DFT results

crystal	system	functional	minimum adsorbate–surface Ru–Si distance [Å]	shortest bond from adsorbate Ru to surface Ru [Å]
atomic Ru adsorbed on Ru/Si-terminated CsCl-type RuSi(110) precovered with 14.4 Si per nm²	simulation cell of 0.97 nm² in the surface plane	rev-vdW-DF2	2.32	2.89